{"formula": "Pu3Si2", "sg": "P4/mbm", "xc": "N12", "net moment [μB per atom]": 3.13}
{"formula": "Co₂Ni₃Pd₃", "sg": "P2/m", "xc": "DFT-PBEsol", "shortest distance from Ni to its first shell of neighbours [Å]": 2.481, "longest distance from Ni to its first shell of neighbours [Å]": 2.745}